Calculated properties

| formula | space group | case | functional | E_form [eV per atom] |
|---|---|---|---|---|
| Tl₃AsO₄ | P6₃ | - | DFT-PBE | -1.1 |
| SrBC₂Cl | P1 | - | DFT-r2SCAN | -1.1 |
| Rh₂VSi | I4/mmm | - | DFT-PBE | -0.6 |
| Ho₄Ni₂InGe₄ | C2/m | - | DFT-PBE | -0.8 |
| MgHfO₃ | R3c | - | PBE0 | -3.3 |
| CsCu₂As | Fd3̄m | - | r2SCAN+rVV10 | 0.0 |
| CsAuBrCl₂ | I4/mmm | - | DFT-r2SCAN | -1.2 |
| KAgO | I4/mmm | - | r2SCANh | -0.9 |
| BeTi₂O₃ | P6̄2m | - | r2SCAN+U | -2.5 |
| K₂MnPt₃Se₆ | R3̄m | - | r2SCAN+rVV10 | -0.8 |
| Na₅SbS₄ | Cmc2₁ | - | DFT-r2SCAN | -1.1 |
| LuAgSn2 | P4/mmm | - | DFT-r2SCAN | -0.3 |
| VW₂RuP₄ | Pc | no spin | DFT-r2SCAN | -0.5 |
| Rb₂CuTaSe₄ | Fddd | - | DFT-r2SCAN | -1.1 |
| CdAl2SeS3 | R-3m | - | DFT-r2SCAN | -1.1 |
| Gd₂OsH₆ | Fm3̄m | - | DFT-r2SCAN | -0.5 |